DFT results

hydroxylated α-cristobalite SiO2(101) (single silanols, 4.9 OH/nm²), Hf atom (in C8H12HfNO2; bonded to N, 2 O and 5 C, and to O of the surface) of the adsorbed product of the step O-Hf(C5H5)(NMe2)2* + HCOOH → O-Hf(C5H5)(NMe2)(O2CH)* + HNMe2 (earlier: HfCp(NMe2)3 binds at O-H and loses NMe2 as HNMe2), coverage 0.61 per nm² by HSE06 ΔSCF on r2SCAN+rVV10 geometries (remark: its lab check passed, but had no case like this; its calibration, in a metal, may not carry over; the product may have lower forms; less sure for a transition metal in a compound) => Hf 4f7/2 core ionization energy (relative to the vacuum level of the surface with no adsorbate, calibrated using one experimental peak) 21.62 eV
hydroxylated monoclinic HfO2(-111), with 2.3 terminal OH and 2.3 bridging OH per nm², surface Hf atom (bonded to 6 O, and to N of the adsorbate; 1.7 Å below the adsorbate-free surface's top heavy atom; one of 2 alike) beside intact adsorbed Hf(NMe2)4, coverage 0.76 per nm² by r2SCAN ΔSCF on r2SCAN+rVV10 geometries (remark: its lab check passed, but had no case like this; its calibration, in a metal, may not carry over; at best metastable, as a reacted form is lower; less sure for a transition metal in a compound) => Hf 4f7/2 core ionization energy (relative to the vacuum level of the surface with no adsorbate, calibrated using one experimental peak) 21.28 eV